Computed values

a stack of α-In2Se3 (fourfold side down), α-In2Se3 (fourfold side up) and α-In2Se3 (fourfold side down) (bottom to top) in AbBcA CaBbC AbBcA stacking, sites lettered from the bottom, anions in capitals
functional: r2SCAN+rVV10
remark: not checked against measurements
VBM vs. upper vacuum level (at 0.30 of Γ→M): -6.663 eV
VBM weight on layer 1 from the bottom: 50 %
VBM weight on layer 2 from the bottom: 50 %
VBM weight on layer 3 from the bottom: 0.00 %
conduction band minimum at Γ relative to the top vacuum level: -5.819 eV
CBM weight on layer 1 from the bottom: 12 %

WSSe/WSe2 heterobilayer with AbA BcB stacking (top layer S-W-Se from the bottom up), sites lettered from the bottom, anions in capitals, strained to a common lattice
functional: r2SCAN+rVV10
remark: not checked against measurements
VB edge position at Γ relative to E_vac on the upper side: -4.697 eV
VBM weight on layer 1 from the bottom: 55 %
VBM weight on layer 2 from the bottom: 46 %
EC(K) − E_vac,top: -3.648 eV
CBM weight on layer 1 from the bottom: 0.00 %
CBM weight on layer 2 from the bottom: 100 %

stack of 4 WSe2 monolayers arranged as AbA CaC AcA CaC, sites lettered from the bottom, anions in capitals
functional: rev-vdW-DF2 with spin-orbit coupling
remark: not checked against measurements
VBM at K relative to the vacuum level above: -5.032 eV
VBM weight on layer 1 from the bottom: 99 %
VBM weight on layer 2 from the bottom: 1 %
VBM weight on layer 3 from the bottom: 0.00 %
VBM weight on layer 4 from the bottom: 0.00 %
CBM energy at 0.56 of the distance from Γ to K, referenced to the top-surface vacuum level: -4.069 eV

PtSe2 on SnS2 (antiparallel heterobilayer, AbC BaC stacking), sites lettered from the bottom, anions in capitals, strained to a common lattice
functional: HSE06 on r2SCAN+rVV10 geometries
remark: not checked against measurements
VB edge position at Γ relative to E_vac on the upper side: -6.064 eV
VBM weight on layer 1 from the bottom: 0.00 %
VBM weight on layer 2 from the bottom: 100 %
E_CBM at M w.r.t. the vacuum above the top surface: -5.120 eV
CBM weight on layer 1 from the bottom: 98 %
CBM weight on layer 2 from the bottom: 2 %